DFT results

| Compound | Space group | Case | Functional | Remark | Result |
|---|---|---|---|---|---|
| monoclinic HfO2 | P21/c | Al on Hf's site next to Ti on Hf's site, charge 0, spin 1/2, about C1 symmetry, nucleus: O with 1 Al at 2.10 Å, 1 Ti at 2.24 Å and 1 Hf at 2.26 Å, with the most spin | PBEsol on HSE06 geometries | a lower, rearranged state exists | ¹⁷O Fermi contact term -24.7 MHz; ¹⁷O dipolar hyperfine coupling T (A∥ = a$_{iso}$ + 2T) -90.9 MHz; ¹⁷O nuclear quadrupole coupling e²Qq/h -8.85 MHz; atomic spin population (Voronoi partitioning) 0.634 electrons |
| beta-silicon nitride | - | B$_\text{Si}$-Mg$_\text{Si}$ pair, charge 0, spin 1/2, about C1 symmetry, nucleus: Si with 4 N at 1.70 to 1.92 Å, 2.72 Å from the atom with the most spin | PBEsol on HSE06 geometries | the isotropic part lacks core polarization | Fermi-contact hyperfine coupling a for silicon-29 -40.4 MHz; anisotropic HF interaction constant b for ²⁹Si (defined by A∥ = a + 2b) -3.81 MHz |
| Al(C2H5)Cl adsorbed on Al/Cu-terminated θ-CuAl2(101) | - | - | rev-vdW-DF2 | - | Al-Cl bond length of the adsorbed species 2.26 angstrom |
| germanium (Ge) | - | S$_\text{Ge}$-O$_\text{i}$ pair, at the measured lattice, charge +1, spin 1/2, about C1 symmetry, nucleus: Ge with 4 Ge at 2.44 to 2.45 Å, 6.11 Å from the atom with the most spin | r2SCAN on HSE06 geometries | - | atomic spin population (Voronoi partitioning) 0.021 electrons |
| hydroxyl-terminated beta-Ga$_{2}$O$_{3}$ (010) surface carrying 5.8 OH/nm² at terminal sites and 5.8 OH/nm² at bridging sites | - | surface Ga atom (bonded to 5 O, and to O of the adsorbate; 1.8 Å below the adsorbate-free surface's top heavy atom) beside the adsorbed product of the step O-GaEt2* + H2O → O-GaEt(OH)* + C2H6 (earlier: GaEt3 binds at O-H and loses Et as C2H6), coverage 0.73 per nm² | r2SCAN ΔSCF on r2SCAN+rVV10 geometries | its lab check passed, but had no case like this; its calibration, in a metal, may not carry over; the product may have lower forms | Ga 2p3/2 binding energy (referenced to the vacuum level of the adsorbate-free surface, calibrated to one measured line) 1122.30 eV |
| wurtzite GaN | P63mc | Mg on Ga's site next to a vacancy of Ga, net spin 2 μB at charge -2 and 1 μB at charge -3 | HISS | the pair isn't bound at some charges | mass-weighted atomic displacement between the relaxed -2 and -3 charge states 1.78 amu^½ Å; largest atomic displacement between the -2 and -3 charge states 0.12 angstrom |
| a-In-Ga-O (cation ratio In:Ga = 1:1) | - | In atom (bonded to 6 O at 2.05 to 2.35 Å), defect-free, quenched sample 6 | r2SCAN with semicore states | such values missed their lab check, which had only other elements; a learned potential made the glass | ¹¹⁵In NQCC (C_Q) 300 MHz |
| Si(100)-(2×1):H with one H per dimer atom | - | etch step (*Si)2(*SiH)SiH + H(g) → (*Si)2SiH2 + *SiH (H• breaking the Si-Si dimer bond; doped with P; P in place of a subsurface Si, two bonds from the site), 1.18 nm² cell | HSE06-D3(BJ)//r2SCAN+rVV10 | a state is metallic, and so sensitive to the k-mesh; its electronic state is in doubt; its k-points omit Γ, so the gap may be too wide | computed initial thin-slab band gap including surface states 0.00 eV |